Simulation summary

vdW-DF3-opt2 run on Mo3Te8Ti in Pmm2, #25, F_i (q = 0), 24 atoms per supercell, pure elements as reference (remark: doubtful: it includes the strain energy of another functional's geometry) finished: energy of formation = -2.07 eV
DFT-PBEsol run on AlAu4Ga3Sr2 in P-4m2, #115, Ga_i (q = 0), 30 atoms per supercell, pure elements as reference finished: energy of formation = 1.32 eV
DFT-PBEsol run on InGa5P4As2 in Cm, neutral As-on-P antisite (site 3 of 4), 36-atom cell, from the pure elements finished: energy of formation = 0.17 eV
DFT-HSE06 run on AlGa2InSb4 in P-42m, #111, Al_i (q = 0), 32 atoms per supercell, pure elements as reference (remark: doubtful: it includes the strain energy of another functional's geometry) finished: energy of formation = 2.58 eV
TM run on Au3Sn3Sr in Pmmn, #59, V_Au (q = 0) (6-fold site), 28 atoms per supercell, pure elements as reference (remark: doubtful: it includes the strain energy of another functional's geometry) finished: energy of formation = 0.84 eV
r²SCAN+SOC run on CaIr4Zn8 in I4/mmm, neutral Zn vacancy (next to 4 Ir and 6 Zn), 26-atom cell, from the pure elements (remark: doubtful: it includes the strain energy of another functional's geometry) finished: energy of formation = 1.85 eV
DFT-r2SCAN run on AlCl5Y4 in P-1, #2, V_Y (q = 0) (next to 2 Al and 4 Cl), 30 atoms per supercell, pure elements as reference finished: energy of formation = 0.77 eV
DFT-HSE06 run on In3S4 in P-1, #2, V_S (q = 0) (4-fold site), supercell of 35 atoms, under indium-rich conditions (remark: doubtful: it includes the strain energy of another functional's geometry) finished: energy of formation = 0.37 eV
MACE-MPA-0 (machine-learned potential) run on GdMg3 in Fm-3m, #225, Mg_Gd (q = 0), supercell of 32 atoms, under magnesium-rich conditions (remark: not the ground state) finished: energy of formation = 0.26 eV
PET-OMat-S+D3(BJ) (machine-learned potential) run on NbTeBr3 in P2/c, neutral Nb vacancy, 40-atom cell, from the pure elements finished: energy of formation = 3.15 eV
WC run on Ti3Nb2Al2C3 in R-3m, neutral Ti vacancy (6-fold site), 40-atom cell, from the pure elements (remark: doubtful: it includes the strain energy of another functional's geometry) finished: energy of formation = 7.07 eV
GAM run on PNO in I212121, neutral O interstitial, 48-atom cell, from the pure elements (remark: doubtful: it includes the strain energy of another functional's geometry) finished: energy of formation = 1.53 eV
BEEF-vdW run on PPdSc in Pnma, #62, Pd_Sc (q = 0), 24 atoms per supercell, pure elements as reference (remark: doubtful: it includes the strain energy of another functional's geometry) finished: energy of formation = 3.06 eV
DFT-HSE06 run on BrHSZr, V_Br (q = 0) in a sheet, 48 atoms per supercell, pure elements as reference (remark: doubtful: it includes the strain energy of another functional's geometry) finished: energy of formation = 3.02 eV
DFT-r2SCAN run on Ag2Al4Cu in Imm2, #44, V_Al (q = 0) (next to 2 Ag and 10 Al), 35 atoms per supercell, pure elements as reference finished: energy of formation = 0.48 eV
DFT-r2SCAN run on AlMg4Pt5 in P4/mmm, #123, Mg_Al (q = 0), 40 atoms per supercell, pure elements as reference finished: energy of formation = 0.33 eV
DFT-HSE06 run on Al5As4Ga3P4 in R3m, #160, Al_Ga (q = 0) (next to 1 As and 3 P), 48 atoms per supercell, pure elements as reference (remark: doubtful: it includes the strain energy of another functional's geometry) finished: energy of formation = -0.42 eV
r²SCAN-L run on Al3Ca2Cu7 in P2/m, #10, V_Ca (q = 0), 24 atoms per supercell, pure elements as reference (remark: doubtful: it includes the strain energy of another functional's geometry) finished: energy of formation = 2.82 eV
vdW-DF2 run on Al2B3Ga3P8 in P222, #16, V_P (q = 0) (next to 1 B), 32 atoms per supercell, pure elements as reference (remark: doubtful: it includes the strain energy of another functional's geometry) finished: energy of formation = 2.06 eV
DFT-PBEsol run on Fe3O12RuSr4 in P4/mmm, #123, Ru_Fe (q = 0) (site 1 of 3), 40 atoms per supercell, pure elements as reference (remark: doubtful: the cell isn't fully relaxed) finished: energy of formation = 1.47 eV
DFT-HSE06 run on IrRh9Ti2 in P4/mmm, #123, Ti_Ir (q = 0), 48 atoms per supercell, pure elements as reference (remark: doubtful: it includes the strain energy of another functional's geometry) finished: energy of formation = -3.34 eV
DFT (LDA) run on MgZn3Si2O8 in C2, neutral Si vacancy, 28-atom cell, from the pure elements (remark: doubtful: it includes the strain energy of another functional's geometry) finished: energy of formation = 15.73 eV
AM05 run on AuCa2Sr in P4/mmm, #123, V_Ca (q = 0), 32 atoms per supercell, pure elements as reference finished: energy of formation = 1.89 eV
MACE-MPA-0 (machine-learned potential) run on As5In6P in R3, #146, O_i (q = 0), 24 atoms per supercell, pure elements as reference finished: energy of formation = -1.56 eV